crystal, space group, functional, result
monoclinic BaBiO3, "C2/m, No. 12", r2SCAN shifted to the HSE06 gap, 589 nm refractive index for polarization 10° off the c-axis 1.80; b-axis refractive index at 589 nm 1.98; refractive index at 589 nm in a direction 25° from the a axis 1.87
K2Zn(SeO3)2, R-3m, r2SCAN shifted to the HSE06 gap, n_o(589 nm) 1.87; refractive index along the c axis at 589 nm 1.70
CaMnInBr5, "C2/c, No. 15", r2SCAN+U+rVV10 shifted to the HSE06 gap, 589 nm refractive index for polarization 15° off the c-axis 1.92; refractive index at 589 nm in a direction 37° from the a axis 1.97; b-axis refractive index at 589 nm 1.97
CsNiPdF5, "Imma, No. 74", r2SCAN+U shifted to the HSE06 gap, a-axis refractive index at 589 nm 1.63; b-axis refractive index at 589 nm 1.68; refractive index along the c axis at 589 nm 1.68
ThOTe, P4/nmm, r2SCAN shifted to the HSE06 gap+SOC, n_o(589 nm) 3.31; refractive index along the c axis at 589 nm 2.84
Tl3Sc3USe8, "R-3m, No. 166", r2SCAN+rVV10 shifted to the HSE06 gap, n_o(589 nm) 3.17; refractive index along the c axis at 589 nm 3.05
RbBaCrF6, "Imma, No. 74", r2SCAN+U shifted to the HSE06 gap, a-axis refractive index at 589 nm 1.46; b-axis refractive index at 589 nm 1.49; refractive index along the c axis at 589 nm 1.48
Li6Nb2O7, P-1, r2SCAN shifted to the HSE06 gap, refractive index at 589 nm for light polarized at 39° to b 1.97; 589 nm refractive index for polarization 56° off the c-axis 2.09; refractive index at 589 nm in a direction 39° from the a axis 2.53
Ca2Zn2Sb3, "C2/m, No. 12", r2SCAN+rVV10 shifted to the HSE06 gap, 589 nm refractive index for polarization 55° off the c-axis 3.78; b-axis refractive index at 589 nm 4.16; refractive index at 589 nm in a direction 19° from the a axis 4.53
NaTlTcCl6, P-31c, r2SCAN+rVV10 shifted to the HSE06 gap, n_o(589 nm) 2.12; refractive index along the c axis at 589 nm 2.16
LaThN2I, "P21/m, No. 11", r2SCAN+rVV10 shifted to the HSE06 gap, n(589 nm) for E ⊥ bc 2.37; b-axis refractive index at 589 nm 2.49; refractive index along the c axis at 589 nm 2.53
LaAuO2, "R-3m, No. 166", r2SCAN shifted to the HSE06 gap, n_o(589 nm) 2.25; refractive index along the c axis at 589 nm 2.18
KInMo2O8, "Pnma, No. 62", r2SCAN shifted to the HSE06 gap, a-axis refractive index at 589 nm 1.96; b-axis refractive index at 589 nm 1.92; refractive index along the c axis at 589 nm 1.94
Cd3V2O8, "Cmce, No. 64", r2SCAN shifted to the HSE06 gap, a-axis refractive index at 589 nm 2.16; b-axis refractive index at 589 nm 2.10; refractive index along the c axis at 589 nm 2.13
Tl3IrF7, Cm, r2SCAN+rVV10 shifted to the HSE06 gap, refractive index at 589 nm in a direction 10° from the a axis 1.80; b-axis refractive index at 589 nm 1.89; index of refraction at 589 nm almost perpendicular to the ab-plane 2.34
Al5O3N3, "Pmm2, No. 25", r2SCAN shifted to the HSE06 gap, a-axis refractive index at 589 nm 1.82; b-axis refractive index at 589 nm 1.81; refractive index along the c axis at 589 nm 1.82
Ba2AlO3F, "P4/nmm, No. 129", r2SCAN shifted to the HSE06 gap, n_o(589 nm) 1.84; refractive index along the c axis at 589 nm 1.85
ZnMn3F8, C222, r2SCAN+U shifted to the HSE06 gap, a-axis refractive index at 589 nm 1.44; b-axis refractive index at 589 nm 1.46; refractive index along the c axis at 589 nm 1.47
ZnGaAlTeSe3, P1, r2SCAN+rVV10 shifted to the HSE06 gap, refractive index at 589 nm in a direction 44° from the a axis 2.77; refractive index at 589 nm for light polarized at 57° to b 2.80; 589 nm refractive index for polarization 32° off the c-axis 2.83
LiTl2VO4, "Cmc21, No. 36", r2SCAN shifted to the HSE06 gap, a-axis refractive index at 589 nm 2.22; b-axis refractive index at 589 nm 2.26; refractive index along the c axis at 589 nm 2.27
KLiZnP2O7, Pmc21, r2SCAN shifted to the HSE06 gap, a-axis refractive index at 589 nm 1.56; b-axis refractive index at 589 nm 1.57; refractive index along the c axis at 589 nm 1.56
NiTi2(PO4)3, "R-3c, No. 167", r2SCAN+U shifted to the HSE06 gap, n_o(589 nm) 1.88; refractive index along the c axis at 589 nm 1.54
TlH2PO3, "Pna21, No. 33", r2SCAN shifted to the HSE06 gap, a-axis refractive index at 589 nm 1.78; b-axis refractive index at 589 nm 1.80; refractive index along the c axis at 589 nm 1.78
NaFeN, "P21/c, No. 14", r2SCAN shifted to the HSE06 gap, n(589 nm) for E ⊥ bc 2.39; b-axis refractive index at 589 nm 3.18; refractive index along the c axis at 589 nm 3.49